1. hexagonal Ni<sub>2</sub>In (P6<sub>3</sub>/mmc, #194), (0001) facet, no spin: DFT-r2SCAN (remark: perhaps lowered by a distortion) surface energy 1.39 J/m2
2. ordered MgIn<sub>0.2</sub>Al<sub>1.8</sub>Te<sub>4</sub> (I-4, #82), (1 1 0) facet: r2SCAN+rVV10 (remark: may be polar) surface energy 0.61 J/m2
3. Zn<sub>3</sub>SbTe<sub>2</sub> (Cc, #9), (1 3 -3) facet: r2SCAN+rVV10 surface energy 0.44 J/m2
4. Cu<sub>2</sub>SbTe<sub>2</sub> (R-3m, #166), (01-18) facet: DFT-r2SCAN surface energy 0.28 J/m2
5. intermetallic NiIrGa<sub>2</sub> (Fm-3m, #225), (1 1 1) facet, no spin: r2SCAN+rVV10 surface energy 1.33 J/m2
6. Mo<sub>3</sub>Ni<sub>20</sub>B<sub>6</sub> (molybdenum nickel boride) (Fm-3m, #225), (1 1 1) facet, no spin: DFT-r2SCAN surface energy 2.33 J/m2
7. MnIn<sub>23</sub>As<sub>8</sub>Se<sub>23</sub>Br (Cm, #8), (0 0 1) facet: r2SCAN+rVV10 (remark: may be polar) surface energy 0.53 J/m2
8. NbPt<sub>5</sub>Si (niobium platinum silicide) (P4/mmm, #123), (1 1 1) facet: r2SCAN+rVV10 surface energy 2.11 J/m2
9. LiAgAlBS<sub>4</sub> (I-4, #82), (1 0 2) facet: DFT-r2SCAN surface energy 0.53 J/m2
10. LaCo<sub>2</sub>Si<sub>2</sub> (lanthanum cobalt silicide) (P2<sub>1</sub>/c, #14), (1 1 0) facet, no spin: DFT-r2SCAN surface energy 1.44 J/m2
11. cadmium silicon phosphide (CdSiP<sub>2</sub>) (Pna2<sub>1</sub>, #33), (1 1 0) facet: r2SCAN+rVV10 (remark: may be polar) surface energy 0.93 J/m2
12. TlFe(CO<sub>3</sub>)(SeO<sub>3</sub>) (P1, #1), (0 1 -2) facet: r2SCAN+U+rVV10 (remark: may be polar) surface energy 0.43 J/m2
13. NiPdSb2 (P-3m1), (10-11) surface, no spin: r2SCAN+rVV10 surface energy 1.18 J/m2
14. intermetallic Ba<sub>4</sub>Tb<sub>8</sub>Rh<sub>14</sub>Ir<sub>9</sub> (P2/m, #10), (0 0 1) facet: DFT-r2SCAN surface energy 0.49 J/m2
15. Zr<sub>16</sub>O<sub>7</sub>N<sub>17</sub> (P1, #1), (1 -3 1) facet: DFT-r2SCAN surface energy 1.35 J/m2
16. intermetallic VCr<sub>2</sub> (I4/mmm, #139), (1 0 5) facet: DFT-r2SCAN surface energy 2.69 J/m2
17. wurtzite AlSb (P63mc), (10-10) surface: DFT-r2SCAN surface energy 0.57 J/m2
18. Hf<sub>5</sub>As<sub>4</sub> (hafnium arsenide) (Cmce, #64), (1 0 0) facet: DFT-r2SCAN surface energy 1.05 J/m2
19. intermetallic CuIn<sub>2</sub>Sn<sub>2</sub> (P4bm, #100), (1 1 0) facet: DFT-r2SCAN surface energy 0.45 J/m2
20. Mg<sub>2</sub>Cu<sub>3</sub>Ge (magnesium copper germanide) (P6<sub>3</sub>/mmc, #194), (0001) facet: DFT-r2SCAN surface energy 1.35 J/m2
21. FeNi<sub>6</sub>Si (iron nickel silicide) (P4/mmm, #123), (1 1 2) facet: DFT-r2SCAN surface energy 2.15 J/m2
22. LiSc<sub>5</sub>Hf<sub>2</sub>(AsO<sub>4</sub>)<sub>8</sub> (I-42m, #121), (0 0 1) facet: DFT-r2SCAN surface energy 1.66 J/m2
23. Ti<sub>4</sub>Ir<sub>2</sub>B<sub>3</sub>C<sub>2</sub> (P-3m1, #164), (0001) facet: DFT-r2SCAN surface energy 2.09 J/m2
24. Fe2Co4PdPt8Al (P4/mmm), (114) surface: DFT-r2SCAN surface energy 1.79 J/m2